With HSE06, we obtain for RuCuZn2 [Fm-3m, No. 225] a C44 of 101.0 GPa and a ν_H of 0.324.
Calculations on CdHgZn2Te4 [P-42m, No. 111] with Stillinger-Weber (force field) yield a C44 of 19.76 GPa, a ν_H of 0.329, a polycrystalline P-wave velocity of 3.353 km/s, a S-wave velocity of the polycrystalline material of 1.692 km/s and a Debye temperature from elastic wave velocities of 179.8 K.
With PBEsol, we obtain for CaYCdAg [F-43m, No. 216] a C44 of 34.11 GPa, a ħω_p (directional average) of 4.527 eV, a directionally averaged resistivity–mean free path product of 13.51 10⁻¹⁶ Ω m², a ν_H of 0.303, a polycrystalline P-wave velocity of 3.838 km/s and a S-wave velocity of the polycrystalline material of 2.042 km/s.
Calculations on TaNi2Ag [P4/mmm, No. 123] with MACE-MPA-0 (machine-learned potential) yield a C44 of 66.08 GPa and a ν_H of 0.336.